At the PBEsol ΔSCF on r²SCAN+rVV10 geometries level, an N atom (bonded to C and N, and to Mo of the surface) of intact adsorbed 1,2,4-triazole on Mo(110)-(2×1) with 0.5 ML of O in threefold hollow sites (surface coverage 0.89 nm⁻²) (remark: its lab check passed, but had no case like this) shows a core-level N 1s binding energy (from the Fermi level, calibrated to one measured line) of 400.36 eV.

At the PBEsol ΔSCF on r²SCAN+rVV10 geometries level, a surface N atom (bonded to 2 H and Si, and to Al of the adsorbate; donating an H bond to N; level with the adsorbate-free surface's top heavy atom; one of 2 alike) beside the adsorbed product of the step N-H* + AlEt3 → N-AlEt2* + C2H6 on (0001) face of beta-Si3N4 bearing 6.0 NH2 and 6.0 NH species per square nanometre (surface coverage 0.67 nm⁻²) (remark: its lab check passed, but had no case like this; the product may have lower forms) shows a core-level N 1s binding energy (from the vacuum level of the adsorbate-free surface, calibrated to one measured line) of 402.48 eV and a core-level N 1s binding-energy shift (relative to the substrate's own line) of 1.92 eV.

At the PBEsol ΔSCF on r²SCAN+rVV10 geometries level, an N atom (in C6H16HfN2; bonded to 2 C and Hf, and to Si of the surface) of reacted Hf(NEtMe)4 (split into C6H16HfN2 (on O and Si) and 2 × C3H8N (on Si)) on dried amorphous SiO2, with strained, exposed Si and 1.4 free OH per nm² (coverage 0.69 per nm²) (remark: its lab check passed, but had no case like this; one small patch, and a learned potential made the glass; the surface is metastable, as it has a lower form; other products may be lower) shows a core-level N 1s binding energy (from the vacuum level of the adsorbate-free surface, calibrated to one measured line) of 404.64 eV.

According to r²SCAN ΔSCF on r²SCAN+rVV10 geometries, an N atom (in C10H31N5Ta, which has no bond to the surface; bonded to 2 C and Ta; N-C 1.45 Å, N-Ta 1.99 Å; one of 3 alike) of reacted Ta(NMe2)5 (turned into C10H31N5Ta (with H from the slab, with no bond to the surface)) on Ru(0001), with a full layer of H in fcc hollows (coverage 0.99 per nm²) (remark: its lab check passed, but had no case like this; other products may be lower; the hole is probably overscreened in this small cell; a charge-transfer final state, so the main line may lie higher) has a core-level N 1s binding energy (from the Fermi level, calibrated to one measured line) of 400.07 eV.

At the PBEsol ΔSCF on r²SCAN+rVV10 geometries level, an N atom (bonded to O and N, and to Si of the surface) of intact adsorbed N2O on p(2×2) asymmetric-dimer reconstruction of clean Si(100) (surface coverage 0.85 nm⁻²) (remark: at best metastable, as a reacted form is lower; less sure, as electrons probably drifted into a level that the hole pulls down) shows a core-level N 1s binding energy (from the vacuum level of the adsorbate-free surface, calibrated to one measured line) of 406.80 eV.

At the RPBE ΔSCF on r²SCAN+rVV10 geometries level, TiN(111) with a full NH adlayer extending the nitrogen sublattice (remark: its lab check passed, but had no case like this; an idealized termination) shows a core-level N 1s binding energy (interior line, in the bulk, from the Fermi level, calibrated to one measured line) of 397.22 eV.

According to RPBE ΔSCF on r²SCAN+rVV10 geometries, an N atom (in N2; bonded to N) of reacted N2O (split into N2 (on Ni) and O (on Si)) on clean (010)-oriented NiSi surface (Pnma convention, b shorter than a and c) (surface coverage 0.89 nm⁻²) (remark: its lab check passed, but had no case like this; the thin slab distorts; the surface is metastable, as it has a lower form; other products may be lower) has a core-level N 1s binding energy (from the Fermi level, calibrated to one measured line) of 399.14 eV.

At the r²SCAN ΔSCF on r²SCAN+rVV10 geometries level, a surface N atom (bonded to 2 Al, and to C of the adsorbate; 0.1 Å above the adsorbate-free surface's top heavy atom) beside reacted CF2 (split into CF (on Al and N) and F (on Al)) on clean (10-10)-oriented AlN surface (surface coverage 1.08 nm⁻²) (remark: its lab check passed, but had no case like this; other products may be lower) shows a core-level N 1s binding energy (from the vacuum level of the adsorbate-free surface, calibrated to one measured line) of 402.61 eV, a core-level N 1s binding-energy shift (relative to the substrate's own line) of 1.50 eV, an initial-state part of the N 1s shift (relative to the substrate's own line) of 1.01 eV and a final-state (screening) part of the N 1s shift (relative to the substrate's own line) of 0.49 eV.

According to RPBE ΔSCF on r²SCAN+rVV10 geometries, an N atom (bonded to 2 C and Ta; N-C 1.45 to 1.46 Å, N-Ta 2.04 Å; one of 2 alike) of intact adsorbed Ta(NMe2)5 on Ir(111), with a quarter layer of O in fcc hollows (2×2) (coverage 0.98 per nm²) (remark: its lab check passed, but had no case like this; at best metastable, as a reacted form is lower; the hole is probably overscreened in this small cell) has a core-level N 1s binding energy (from the Fermi level, calibrated to one measured line) of 397.75 eV.

At the RPBE ΔSCF on r²SCAN+rVV10 geometries level, an N atom (bonded to 3 C) of gaseous 1-dimethylamino-2-propanol (Hdmap) (isolated, in vacuum) shows a core-level N 1s binding energy (from the vacuum level, calibrated to one measured line) of 404.91 eV and a core-level N 1s binding-energy shift (relative to N bonded to 3 H in gaseous NH3) of -0.61 eV.

According to HSE06 ΔSCF on r²SCAN+rVV10 geometries, an N atom (in C10H24MoN3; bonded to 2 C and Mo, and to Hf of the surface) of the adsorbed product of the step O-H* + Mo(NtBu)2(NMe2)2 → O-Mo(NtBu)2(NMe2)* + HNMe2 on OH-terminated m-HfO2(-111) (terminal OH: 2.3 nm⁻², bridging OH: 2.3 nm⁻²) (surface coverage 0.76 nm⁻²) (remark: its lab check passed, but had no case like this; the product may have lower forms) has a core-level N 1s binding energy (from the vacuum level of the adsorbate-free surface, calibrated to one measured line) of 403.42 eV.

At the PBEsol ΔSCF on r²SCAN geometries level, an N atom (bonded to 4 Ta at 2.18 to 2.32 Å and 1 Hf at 2.27 Å; in the electrode's outer plane) in a stack of monoclinic HfO2(001) between TaN(001) electrodes (remark: atoms' shifts narrowly missed their lab check; one small model of the interface; the stack has a lower, rebuilt form) shows a core-level N 1s binding energy (from the Fermi level, calibrated to one measured line) of 397.68 eV, a core-level N 1s binding-energy shift (relative to the mean line inside the electrode) of -0.32 eV, an initial-state part of the N 1s shift (relative to the mean line inside the electrode) of -0.30 eV and a final-state (screening) part of the N 1s shift (relative to the mean line inside the electrode) of -0.02 eV.